First-principles data

BiNa2RbCs3As in No. 156 by r²SCAN → formation energy -0.5 eV/atom